Calculated properties

crystal & symmetry & system & functional & remark & result \\
\hline
Si2CN4 & Aea2 & Fe on Si's site, with the pure elements as reservoirs & rev-vdW-DF2 with HSE06 band edges & not checked against measurements & formation energy with Fermi level in mid gap 3.82 eV; most stable charge with Fermi level in mid gap -1 e \\
zinc-blende-type GaN alloyed with Be and Ti at cation fractions of 12.5% and 12.5%, respectively & - & σ = 0, single SQS configuration, Ga₃₆Be₆Ti₆N₄₈ & r2SCAN+rVV10 & - & mean Bader charge of Ga 1.64 e; mean Bader charge of Ti 2.03 e; mean Bader charge of Be 1.73 e; mean Bader charge of N -1.70 e \\
the product complex of the gas-phase silylation RhCl3 + Si2Cl6 → Rh(SiCl3)Cl2 + SiCl4 & - & singlet & PW6B95-D3(BJ)//ωB97X-D3(BJ) & not checked against measurements; a ground state's spin is unsure & enthalpy at 298 K relative to the separated reactants -253.8 kJ/mol \\
Si₀.₅Ge₀.₅(100)-(2×1) with the dangling bond of every dimer atom saturated by one Cl & - & Al atom (in CH3AlCl; bonded to C and Cl, and to 2 Cl of the surface) of reacted AlMe2Cl (split into CH3AlCl2 (with Cl from the slab, on Cl) and CH3 (on Si)), surface concentration Γ = 0.82 nm⁻² & HSE06 ΔSCF on r2SCAN+rVV10 geometries & its lab check passed, but had no case like this; one random arrangement of the alloy; its calibration, in a metal, may not carry over; other products may be lower & core-level Al 2p3/2 binding energy (from the vacuum level of the adsorbate-free surface, calibrated to one measured line) 79.73 eV \\
gaseous Cu(acac)(thf) & - & name: (acetylacetonato)(tetrahydrofuran)copper & B2GP-PLYP-D3(BJ)//ωB97X-D3(BJ) & not checked against measurements; the ion is at best metastable; a dipole-bound anion wouldn't show in this basis & adiabatic electron affinity (the anion is in loosely held pieces) -0.32 eV \\
α-Al2O3 & R-3c & C on Al's site next to C on O's site, charge 0, C1 symmetry, local vibrational mode: the 3rd highest of 3 & PBEsol at r2SCAN's lattice & its lab check passed, but had no case like this & harmonic wavenumber 958 cm-1 \\
hydroxylated (001) face of anatase-phase TiO₂ bearing 4.7 terminal OH groups per square nanometer & - & surface Ti atom (bonded to 5 O, and to O of the adsorbate; 1.5 Å below the adsorbate-free surface's top heavy atom) beside the adsorbed product of the step O-Ti(OtBu)3* + H2O → O-Ti(OH)(OtBu)2* + tBuOH (earlier: Ti(OtBu)4 binds at O-H and loses OtBu as tBuOH), surface concentration Γ = 0.78 nm⁻² & r2SCAN+rVV10 & the real surface's full reconstruction is left out; the product may have lower forms & shortest bond length Ti-O 1.82 Å; longest bond length Ti-O 2.04 Å; bond length Ti-O (to the adsorbate) 2.01 Å \\
individual zinc atom on otherwise adsorbate-free germanium (100) with rows of buckled dimers forming a p(2×2) structure & - & - & transition-state theory on HSE06//r2SCAN+rVV10 with r2SCAN+rVV10's prefactor & the same calculation in r2SCAN+rVV10 missed its lab check on barriers & rate per path of hopping in the easiest direction (25 °C) 50000 s⁻¹; rate per path of hopping in the easiest direction (100 °C) 1.9e+06 s⁻¹; rate per path of hopping in the easiest direction (250 °C) 1.2e+08 s⁻¹; rate per path of hopping in the easiest direction (400 °C) 1.2e+09 s⁻¹ \\
thermal ALD of NiSi on Ni/Si-terminated NiSi(010) (axes b < a < c) from Ni(dmap)2, then SiH₃N(CH₃)₂ & - & doses: 10 Pa for 2 s then 100 Pa for 10 s, with 5 s purges, dmap: 1-dimethylamino-2-propoxide & a mean-field microkinetic model on optB88-vdW//rev-vdW-DF2 (worse than guessing on published processes) & this model missed its lab check; growth from the precursor alone may be false; the precursor already loosens a ligand as it lands; the model has no sink for the precursor's carbon, so any that stays limits growth; saturation is unsure, as dense layers rebuild the surface; unlimited, CVD-like growth from an endless supply of gas, off the film's composition, with solid SiO2 favoured; not yet steady & net Ni growth per cycle (400 °C) 52 atoms/nm²; net Si growth per cycle (400 °C) 100 atoms/nm² \\
interface-adjacent O vacancy for o-Hf₀.₅Zr₀.₅O₂(100) on a-Al₂O₃ & - & in orthorhombic Hf₀.₅Zr₀.₅O₂, 2.1 Å from interface 2, at a mixed 1Hf/2Zr coordinated site & HSE06 & one site in one model & net spin moment (charge state 0) 0.00 μB; shortest distance across the vacancy, Zr-Zr (charge state 0) 3.40 Å \\
cyclo[CH2CH2CH2CHCH] adsorbed on Rh(100) & - & - & rev-vdW-DF2 & this method missed its lab check & adsorption energy (negative if bound) -1.59 eV; formation energy (against CH4(g) and H2(g)) 3.22 eV \\
H_i in a-In-W-O (In:W = 14:1) & - & 156-atom supercell, sample 4, E_F at the CBM, referenced to ½H₂ & r²SCAN & a learned potential made the glass; not checked against measurements; the trap may ionise in a larger cell; includes a lasting rearrangement of the glass & formation energy at the most stable site (charge -1, as a hydroxyl beside two trapped electrons) 0.02 eV \\
the second transition state in the aqueous cleavage of the Sc-N bond of ScF2(H2O)-NHSc(OH)2(H2O) (a cluster model of ScN) by HF with H3O⁺ & - & 3 further explicit waters, etchant at 1 mol/L, its parts already together, a path on which the metal first binds the new group; at this point: Sc-N breaks and H transfer & ωB97M-V/SMD//B3LYP-D4 & - & Sc-N Wiberg bond order (bond to the leaving group) 0.11; intrinsic atomic orbital charge on the central Sc 1.48 e; intrinsic atomic orbital charge on the leaving N -1.00 e \\
gaseous MnBr(CO)3 & - & name: bromotricarbonylmanganese & binary-encounter-Bethe (BEB) theory on G0W0 levels//ωB97X-D3(BJ) & not checked against measurements & electron-impact ionization rate coefficient (Maxwellian electrons, kT = 2 eV) 4e-16 m³/s; electron-impact ionization rate coefficient (Maxwellian electrons, kT = 3 eV) 3e-15 m³/s; electron-impact ionization rate coefficient (Maxwellian electrons, kT = 5 eV) 1.9e-14 m³/s; electron-impact ionization rate coefficient (Maxwellian electrons, kT = 10 eV) 9.8e-14 m³/s \\
a free-standing (101) film of 6 cation layers cut from anatase (I41/amd) TiO2 & - & 2×1 cell, bare, doped with 1 Ta for Ti and 1 N for O per 39 Å² cell, dopants in the middle layers & r2SCAN+rVV10 & not checked against measurements & mean effective coordination number of Ta 5.9; mean bond length of Ta 1.978 Å; mean Bader charge of Ta 2.88 e; mean number of cations bound to N 3; mean bond length of N 1.930 Å; mean Bader charge of N -1.40 e \\
WHF₅ + SiH₄ → WH₂F₄ + SiH₃F (gas-phase ligand exchange) & - & - & PW6B95-D3(BJ)//ωB97X-D3(BJ) & not checked against measurements & activation enthalpy at 298 K (from separated reactants, singlet path) 18.5 kJ/mol \\